DFT results

| Crystal | Space group | Case | Theory | Remark | Result |
|---|---|---|---|---|---|
| amorphous In-Ga-Zn oxide (In:Ga:Zn = 1:4:1) | - | O atom (bonded to 3 Ga; 3.16 Å from the defect) at an O vacancy holding two H (charge 0; as two H on metals; the missing O was bonded to 1 In and 2 Ga; nearest metals Ga at 2.1 Å, Ga at 2.4 Å, In at 2.5 Å, Ga at 2.9 Å and Ga at 3.3 Å) | HSE06 on r2SCAN geometries | such values missed their lab check; a learned potential made the glass | nuclear quadrupole coupling constant C_Q of ¹⁷O 5.05 MHz |
| α-cristobalite SiO2(101) with a single-silanol density of 4.9 × 10^14 cm⁻² | - | etch step (*O)3Si(OH) + HF(g) → (*O)3SiF + H2O(g) (HF replacing OH), 1.63 nm² cell | ωB97M-V//r2SCAN+rVV10 | not checked against measurements | E_ads before reaction (negative = bound) -0.60 eV; ΔE_rxn (separated reactants → separated products) -0.22 eV; ΔE_rxn (separated reactants → separated products, most favourable site found) -0.31 eV; energy change from the separated reactants to the products as adsorbed, desorption not included -0.58 eV; E_des of the gaseous product 0.36 eV |
| atomic N adsorbed on Ru(0001), with a full layer of H in fcc hollows | - | coverage 0.99 per nm² | RPBE | at best metastable, as a reacted form is lower in r2SCAN+rVV10; a bond of the surface opens | shortest N(adsorbate)-Ru(surface) bond length 1.96 Å |
| the gas-phase reaction Pt(MeCp)Me3 + HF → PtMe3F + MeCpH | - | - | ωB97M-V//PBE0-D3(BJ) | not checked against measurements; the saddle lies below the separated products; the barrier from the reactants' complex may be much higher | apparent enthalpy barrier of the single step at 298 K, relative to infinitely separated reactants 62.2 kJ/mol; Δ‡G (one step, 298 K, 1 bar, from separated reactants) 106 kJ/mol; Δ‡G (one step, 500 K, 1 bar, from separated reactants) 137 kJ/mol; Δ‡G (one step, 700 K, 1 bar, from separated reactants) 168 kJ/mol |
| aqueous cleavage of the Si-P bond of SiH2(OH)-PH2 (a cluster model of phosphorus-doped silicon) by OH⁻ | - | 3 further explicit waters, etchant at 1 mol/L, associative path | ωB97M-V/C-PCM//B3LYP-D4 | this method missed its lab check | complexation free energy at 25 °C (reactant complex minus separated reactants) -17.6 kJ/mol; activation free energy from the separated reactants to the first transition state (Si–O bond formation) at 25 °C 36.8 kJ/mol; ΔG for forming the first intermediate, an adduct, from the separate reactants at 25 °C -7.0 kJ/mol; free energy of the second transition state (Si–P bond breaking) relative to the isolated reactants at 25 °C -6.9 kJ/mol; G_rel of intermediate 2 after bond scission and attachment of a new group to the center (25 °C, reference: separated reactants) -38.0 kJ/mol; Gibbs free energy change at 25 °C from the isolated reactants to the third transition state (transfer of hydrogen) -27.2 kJ/mol |
| As1 B1 | F-43m, No. 216 | H interstitial at the (111) CTB, a rotation twin, charge +1 | HSE06 on r2SCAN geometries | not checked against measurements | minimum segregation energy over sites in the planar fault, for the side of the polar fault on which the defect has the lower energy, negative if bound to the fault -0.068 eV |
| N1 Ta2 | P-31m, No. 162 | Cl interstitial (Cl_i), Cl takes a site of N and pushes that atom out, under 1 bar of Cl2, if no compound forms | PBEsol on rescaled r2SCAN geometries | not checked against measurements; the lowest interstitial has a host atom off its site, which may take a high barrier to reach | log10 of the equilibrium concentration of dissolved Cl in atoms per host atom at 100 °C -72.2; log10 of the equilibrium concentration of dissolved Cl in atoms per host atom at 400 °C -42.4; log10 of the equilibrium concentration of dissolved Cl in atoms per host atom at 800 °C -28.5 |
| polar orthorhombic (Pca21) Hf0.5Zr0.5O2 with Ge on 9.38% of the cation sites | - | stress-free, one quasi-random Zr15Hf14Ge3O64 cell, uniform polarization reversal with oxygen crossing the cation planes, through Pbcm | HSE06 on r2SCAN+rVV10 geometries | not checked against measurements | energy barrier for polarization reversal 214.2 meV per formula unit |
| gaseous VCl3(NMe2)⁺ | - | singlet, cation of: trichloro(dimethylamido)vanadium | ωB97X-D3(BJ) | - | minimum center–ligand bond length r(V–Cl) 2.061 Å; maximum centre-to-ligand V–Cl distance 2.088 Å; V-N internuclear distance 1.727 Å; smallest ∠(Cl–V–Cl) 110 °; maximum Cl–V–Cl valence angle 111 °; smallest angle between V–Cl and V–N bonds at the same V atom 107 ° |
| Ga_i in a-SiCN:H ([H] = 21 at.%) | - | charge 0, mean over cells' lowest sites | r2SCAN | not checked against measurements; the glass is a bond-switching model; the guest binds to a flaw of the glass in some cells; the glass settled further in some cells | incorporation energy with respect to bulk Ga 0.03 eV; dissolution energy with respect to a free Ga atom -2.81 eV |
| Mo in place of one Cu atom 3.5 Å below the Al-terminated θ-CuAl2(001) surface | - | - | rev-vdW-DF2 | this method missed its lab check on pure metals | substitution energy of Mo for Cu relative to bulk Mo and bulk Cu 1.43 eV |
| reaction Mo((CH3)3CN)2(HN(CH3)2)(N(CH3)2)N* → Mo((CH3)3CN)2(N(CH3)2)N* + HN(CH3)2* on Mo/N-terminated β-Mo2N(001) | - | - | r2SCAN+rVV10//rev-vdW-DF2 | the same calculation in rev-vdW-DF2 missed its lab check; only an estimate, as no saddle converged; the top lies below the separated reactants or products | Ea from the adsorbed reactant -0.02 eV |
| amorphous HfO2 film surface with an areal OH density of 6.7/nm² | - | reaction O-[C4H12NSi]* + HfI4 → O-HfI3* + [C4H12NSi]I at a full inhibitor layer of bis(dimethylamino)dimethylsilane (bound by SiMe2(NMe2)2 + H* → SiC4H12N* + C2H7N; 1.7 per nm²), less one molecule per cell,, 1.19 nm² cell | HSE06-D3(BJ)//r2SCAN+rVV10 | not checked against measurements; one patch of a glass that a learned potential made | TS energy relative to separated reactants -0.31 eV; activation energy from the adsorbed state 1.60 eV; reaction energy to the adsorbed products, relative to the separated reactants -1.27 eV; ΔE_rxn (separated reactants → separated products) -0.08 eV |
| the reaction IrO(chd)* → Ir(chd)* + O* on Ir(111) | - | chd: 1,3-cyclohexadiene | rev-vdW-DF2 | this method puts whole depositions too far uphill | reaction energy E_rxn, non-interacting separate adsorbates -0.16 eV |
| H-terminated Si(100)-(2×1), one H per surface dimer atom | - | reaction H2 → H* + H* (opening one of the surface's Si-Si bonds), 1.18 nm² cell, gas at 10 Pa | transition-state theory on r2SCAN+rVV10 | this method missed its lab check on barriers | log10 of the site-normalised net rate (s⁻¹) at 150 °C, parallel reactions not considered -26.9; log10 of the site-normalised net rate (s⁻¹) at 250 °C, parallel reactions not considered -21.1; log10 of the site-normalised net rate (s⁻¹) at 350 °C, parallel reactions not considered -17.2; log10 of the site-normalised net rate (s⁻¹) at 450 °C, parallel reactions not considered -14.4 |
| wurtzite-type AlN with indium substituted on 50% of the cation sites | - | stress-free, one quasi-random Al24In24N48 cell | r2SCAN+rVV10 | - | average volume per cation 25.41 Å3; lattice constant ratio (c/a) 1.610; ⟨u⟩ 0.3800 |
| isolated neutral Mg–Pd atom pair | - | lowest electronic state found, head-on collision, by centre-of-mass energy | scalar-relativistic r2SCAN | not checked against measurements | internuclear separation at closest approach for E = 1000 eV 0.510 Å; internuclear separation at closest approach for E = 3000 eV 0.3405 Å |
| β-Si3N4 | P63/m | S on N's site, charge -2, spin 1/2, on the N site with 3 Si at a mean 1.74 Å, about C1 symmetry, nucleus: Si with 4 N at 1.71 to 1.75 Å, 3.04 Å from the atom with the most spin | HSE06 | this charge is never the stable one; the isotropic part lacks core polarization | smallest-magnitude principal value of the ²⁹Si hyperfine tensor -59.3 MHz; intermediate-magnitude principal value of the ²⁹Si hyperfine tensor -59.5 MHz; ²⁹Si HF tensor principal value Aii (largest in magnitude) -69.2 MHz |
| HfCp(NMe2)3 adsorbed on fluorinated wurtzite ZnO(10-10), with 11.9 F per nm² | - | coverage 0.50 per nm², intact | r2SCAN+rVV10 | the surface is metastable, as it has a lower form; a bond of the surface opens | adsorption-induced deformation energy of the surface 1.97 eV; adsorbate contribution to the deformation energy 1.81 eV; interaction term of the adsorption energy, with adsorbate and surface in their deformed geometries -6.40 eV; nonlocal dispersion component of E_ads -0.84 eV |
| am-InGaZnO4 with a surface OH concentration of 6.9 per nm² | - | Si atom (bonded to 2 H and 2 I, and to O of the surface) of intact adsorbed SiH2I2, coverage 0.86 per nm² | r2SCAN ΔSCF on r2SCAN+rVV10 geometries | not checked against measurements; one small patch, and a learned potential made the glass; the surface is metastable, as it has a lower form; at best metastable, as a reacted form is lower | binding-energy shift ΔEB of the Si 2p3/2 level from that of Si bound to 2 H and 2 I in gaseous SiH2I2 -1.01 eV; initial-state Si 2p3/2 binding-energy shift vs. Si bound to 2 H and 2 I in SiH2I2(g) 0.08 eV; Si 2p3/2 XPS shift, final-state part (ref. Si bonded to 2 H and 2 I in SiH2I2 gas) -1.09 eV |
| gaseous MgH(OH)⁻ | - | doublet, anion of: hydrido(hydroxo)magnesium | ωB97X-D3(BJ) | - | net atomic charge of magnesium in the Hirshfeld scheme -0.19 e; partial charge (Hirshfeld) of the lone H on central Mg -0.32 e; Hirshfeld charge of the hydroxo ligand -0.50 e; Hirshfeld Nα − Nβ for the Mg atom 0.87; unpaired spin population on the terminal H of the central Mg from Hirshfeld analysis 0.06; unpaired spin population on the hydroxyl ligand from Hirshfeld analysis 0.06 |
| aqueous-phase oxidation of In(OH)2(H2O)-AsH2 (a cluster representing InAs) at the In-As bond by the HO2⁻ ion | - | 3 further explicit waters, etchant at 1 mol/L, multistep oxidation | ωB97M-V/C-PCM//B3LYP-D4 | this method missed its lab check; the change with temperature is unreliable; probably too high, as this functional overestimates saddles with a long O-O bond; the metal has fewer neighbors than in many solids, so may react far more easily than its film; the metal may hold too few waters; ωB97M-V's barriers on metals are below measured ones | log10 of the Eyring rate constant per bond (s⁻¹) at 80 °C and 1 M etchant -4.6 |
| Sb_Te defect in a free-standing 2H-MoTe2 monolayer | - | - | rev-vdW-DF2 | not checked against measurements | E_f^0 referenced to solid antimony and solid tellurium 1.24 eV |
| MoF6 adsorbed on 4H-SiC(0001), with one H on each top Si atom | - | coverage 1.02 per nm², intact | r2SCAN+rVV10 | the gap nearly closes, so it's sensitive to the cell and method | adsorption-induced deformation energy of the surface 0.00 eV; adsorbate contribution to the deformation energy 0.00 eV; interaction term of the adsorption energy, with adsorbate and surface in their deformed geometries -0.24 eV; nonlocal dispersion component of E_ads -0.19 eV |
| monoclinic ZrO2 | P21/c | Cl on O's site next to F on O's site, in its lowest form at each charge | HSE06 | its two charges lie on unlike sites or axes; not checked against measurements | (+/2+) level relative to the valence band maximum 4.71 eV; pressure coefficient of the (+2/+1) charge transition level with respect to the valence band edge 4 meV/GPa; pressure derivative of the (+2/+1) level depth below the conduction-band minimum -7 meV/GPa |
| anatase TiO2 | - | interstitial Mg diffusion, path: the lowest for long-range travel, charge +2 | r2SCAN | not checked against measurements | E_mig 0.64 eV; migration volume (positive if pressure raises the barrier) 2.0 Å3; rate of change of the diffusion barrier with equibiaxial tensile strain in the (001) plane 65 meV/%; minimum strain derivative of the migration barrier over orientations, uniaxial stress along [100] (tensile strain positive) -64 meV/%; max. dE_m/dε over orientations (uniaxial stress ∥ [100], tensile ε > 0) 117 meV/% |
| CHNH2_ads → CHNH_ads + H_ads on silicon-terminated TiSi2(111) with the C54 structure | - | - | harmonic transition-state theory on r2SCAN+rVV10//rev-vdW-DF2 | the same calculation in rev-vdW-DF2 missed its lab check on barriers | decadic logarithm of the forward rate coefficient in s⁻¹ at 200 °C 2.9; decadic logarithm of the forward rate coefficient in s⁻¹ at 300 °C 4.6; decadic logarithm of the forward rate coefficient in s⁻¹ at 400 °C 5.9; log10 of the backward rate constant in site⁻¹ s⁻¹ at 300 °C and unit coverages -0.2 |
| gas-phase reaction Cr(CO)5(NCMe) → Cr(CO)5 + MeCN | - | NCMe: acetonitrile | ωB97M(2)//PBE0-D3(BJ) | this method missed its lab check | DH_298 (bond dissociation enthalpy) 141.5 kJ/mol |
| diamond-structure Ge (Fd-3m) in which Sb replaces 1.56% of the atoms (N_Sb = 6.8×10²⁰ cm⁻³) | - | periodic array of neutral dopants, at the undoped r2SCAN lattice, no spin-orbit coupling, conduction band edge taken at L | LAK on r2SCAN geometries | the same calculation in HSE06 missed its lab check; the sampled k-points may miss some valleys | Fermi energy referenced to the VBM 1.118 eV; increase in the optical absorption threshold energy 0.360 eV; electron optical mass 0.180 m_e; unscreened Drude plasma energy 2.29 eV |
| gas-phase dissociative electron attachment e⁻ + SnF4(NMe3) → SnF3(NMe3) + F⁻ | - | - | r2SCAN-D4//ωB97X-D3(BJ) | not checked against measurements | Eth (thermochemical, 0 K) 1.49 eV |
| the gas-phase dissociative electron attachment e⁻ + YCl2(OEt) → YCl2⁻ + OEt | - | - | CCSD(T)//ωB97X-D3(BJ) | not checked against measurements; a structure keeps a stray imaginary mode | Eth (thermochemical, 0 K) 3.52 eV |
| a 4-atom Rh cluster on bare AlN(10-10) | - | unreacted with the surface | r2SCAN+rVV10 | this method missed its lab check; a larger cell may hold a lower, longer shape | energy of the heaped or upright form less the flat-lying form 0.11 eV |